Calculated properties

Q: What does HSE06 give for 2H-WS2 (monolayer, free-standing), defect: N2_S (remark: the same atoms are lower as another defect; not checked against measurements)?
A: The neutral formation energy from N2 gas and α-S is 3.87 eV.

Task: estimate the rev-vdW-DF2 result for Au_S defect in a free-standing 2H-MoS2 monolayer (remark: a lower bound, as the guest's own compounds aren't counted; not checked against measurements).
Answer: ΔEf, neutral charge state, Mo-rich, Au supplied by fcc Au 2.00 eV and ΔEf, neutral charge state, S-rich, Au supplied by fcc Au 3.34 eV